| compound | symmetry | system | functional | remark | result |
|---|---|---|---|---|---|
| the reaction Mo(CO)6(g) + 6 SiH2I2(g) → MoSi2(s) + 4 SiHI3(g) + 6 CO(g) + 4 H2(g) | - | - | ωB97M(2) with measured sublimation enthalpies and rev-vdW-DF2's formation energy of the solid | the same calculation in ωB97M-V missed its lab check | enthalpy change of the reaction at 298 K 1.24 eV |
| Co interstitial in a-GeSe | - | q = 0 e, averaged over the simulation cells | r²SCAN | not checked against measurements; a learned potential made the glass; an electronic state is unsure; a lower path may be missing; charge or spin leaves the guest in some cells | Em (10 Å, from lowest-energy site) 1.42 eV |
| otherwise uncovered (110) surface of AlSb | - | reaction C2H5* → C2H5(g) (desorption of a radical) at a surface Al atom, with a bare neighbouring Sb atom, 1.61 nm² surface cell | HSE06-D3(BJ)//r2SCAN+rVV10 | not checked against measurements | E_des 1.66 eV |
| Al3Pt2 | P-3m1 | unsupported (0001) film with a thickness of 3.11 nm, made, 30-atomic-layer slab, Al-terminated on both sides, unrelaxed spacing of 0.97 Å to the subsurface Pt layer | PBEsol on rescaled r2SCAN geometries | this method missed its lab check on elements' work functions | work function 4.30 eV |
| P63mc GaN containing 1.2×10²¹ cm⁻³ of Hf_Ga substitutional defects (2.78% of Ga sites) | - | periodically repeated neutral dopants, lattice constants fixed at the undoped r2SCAN values | r²SCAN | not checked against measurements | SOC correction to EF − EC in a rigid-band model of the pristine host at equal electron density 0.000 eV |
| amorphous InGaZnO_x (In/Ga/Zn molar ratio 1/4/1) | - | Ga atom (bonded to 5 O; 3.32 Å from the defect) at interstitial H (charge -1; as a hydroxyl; nearest metals Ga at 2.4 Å, Zn at 2.5 Å, Ga at 2.8 Å, In at 2.8 Å and Zn at 3.0 Å) | r²SCAN | such values missed their lab check; a learned potential made the glass; metals trap two of the electrons, and in HSE06 such forms are almost never as stable as charge +1 | ⁷¹Ga QCC (C_Q) -12.1 MHz; electric field gradient asymmetry parameter 0.70 |
| intact Si-O bond near the Si4O5N2/Si interface on the (001) face | - | 1.4 Å into the amorphous Si4O5N2 from interface 1, total charge 0, reaction: among the atoms of Si-O + H2O, a step that breaks O-H and forms Si-O and O-H | HISS | one path at one site in one model; a more direct path may be much lower; an end point may not be fully relaxed; not checked against measurements | forward barrier height 2.02 eV; reverse barrier 1.19 eV |
| amorphous SiO2 with 4.1 OH per nm² | - | reaction O-H* + O-SnMe(NMe2)2* → (O)2SnMe(NMe2)* + HNMe2 (later ligand exchange; following O-H* + SnMe(NMe2)3 → O-SnMe(NMe2)2* + HNMe2; the grafted Sn is bonded to one O of the surface), 1.45 nm² cell | rev-vdW-DF2//r2SCAN+rVV10 | not checked against measurements; one patch of a glass that a learned potential made | E(separated products) − E(initial state) 0.62 eV; best-site reaction energy to the separated products 0.47 eV; surface reaction energy before desorption of the gaseous product -0.34 eV; desorption energy of the gas-phase product 0.96 eV |
| the aqueous cleavage of the Si-Ge bond of Si(GeH3)(OH)2-GeH3 (a cluster model of SiGe) by F⁻ | - | 1 further explicit water, etchant at 1 mol/L, associative path | PBE0-D3(BJ)/SMD//B3LYP-D4 | this method missed its lab check; with so few waters the separated reactants lie too high, so the etchant seems too reactive | relative free energy of the product complex (PC) at 25 °C, with the sum of the isolated reactants set to zero -79.9 kJ/mol |
| amorphous Ga-Zn-O with Ga:Zn = 1:1 | - | O atom (bonded to 3 Ga; 2.86 Å from the defect) at an O vacancy holding one H (charge +1; as H on metal; the missing O was bonded to 1 Ga and 3 Zn; nearest metals Ga at 1.9 Å, Zn at 2.1 Å, Zn at 2.7 Å, Ga at 2.8 Å and Zn at 3.1 Å) | r²SCAN | such values missed their lab check; a learned potential made the glass | ¹⁷O quadrupole coupling constant (C_Q) 6.06 MHz; electric field gradient asymmetry parameter 0.29 |
| SrTiO3(001) (tetragonal, SrO-terminated), starting from the bare surface, with 5.0 O per square nanometre exchanged for 2 Cl apiece | - | removal of one surface atom as TiCl4(g), 1.21 nm^2 surface supercell | HSE06//r2SCAN+rVV10 | not checked against measurements; a rebuilt layer, which a real surface needn't reach; an upper bound | ΔE_rem (minimum over sites found, any ligands supplied by the surface) 6.27 eV |
| tetragonal rutile SnO2 | - | aluminum–nitrogen complex (Al_Sn–N_O), charge -1, spin 1/2, about C2v symmetry, nucleus: Al with 5 O at 1.92 to 1.97 Å and 1 N at 2.03 Å, part of the defect, 2.03 Å from the atom with the most spin | r2SCAN on HSE06 geometries | - | ²⁷Al CQ 3.85 MHz; site spin magnetisation (Voronoi-cell integration) -0.007 electrons |
| reaction Si3H8* → SiH3SiH2* + SiH3* on Ni/Si-terminated NiSi(111) precovered with 1.9 Me-amd per nm² | - | 1.54 nm² cell, Me-amd: N,N'-dimethylacetamidinate | RPBE//rev-vdW-DF2 | the layer rearranges into a higher form than its reference, and a lower one may exist; the search may have missed a lower arrangement of the layer; the barrier may be far too high, as the top wasn't joined to the reactant; no saddle, as the path falls straight to the products | maximum energy along the proposed path relative to the separately adsorbed products 2.79 eV; apparent activation energy along the proposed path, relative to the reactant in the gas phase 1.20 eV |
| free monolayer of h-BN | - | one impact of a neutral 25 eV Ne atom, incident along the normal, aimed at a point 0.1 Å from the highest B atom, on a line that passes 0.10 Å from B at the top and 1.38 Å from N at the top, slab at 0 K, at the moment of the greatest force on the projectile | r2SCAN+rVV10 on r2SCAN geometries | not checked against measurements; one trajectory, not a mean | E_pot relative to the resting slab plus the isolated projectile 15.21 eV |
| initially unpassivated rhodium (111) surface with sulfur adsorbed to an areal density of 8.0 atoms/nm² | - | 0.75 nm^2 surface supercell | r2SCAN+rVV10 | r2SCAN+rVV10's magnetism here may be an artefact | initial-state mean Bader charge of the surface rhodium atoms that go on to bond 1 added S -0.05 e; Q_Bader (mean, after modification) of surface Rh bonded to 1 added S 0.09 e; mean interatomic distance, prior to modification, along the Rh–Rh back bonds that stay intact, for surface Rh binding 1 added S 2.668 Å; average backbond length to Rh after the modification for surface Rh bound to 1 of the added S (intact backbonds only) 2.673 Å |
| hydroxylated w-ZnO(0001) with a bridging OH coverage of 5.6 nm⁻² | - | surface O atom (bonded to 2 H and Zn; donating 2 H bonds to O; 0.6 Å above the adsorbate-free surface's top heavy atom) beside reacted HCOOH (split into OH (on Zn) and CHO (on O and Zn)), coverage = 0.92/nm2 | HSE06 ΔSCF on r2SCAN+rVV10 geometries | the slab has an unscreened polarization field; the slab's own field lowers the top's lines by roughly 0.2 eV against the substrate's; other products may be lower | BE(O 1s) relative to E_vac of the surface prior to adsorption (single-line experimental calibration) 536.26 eV; O 1s binding energy shift relative to the substrate peak 3.15 eV |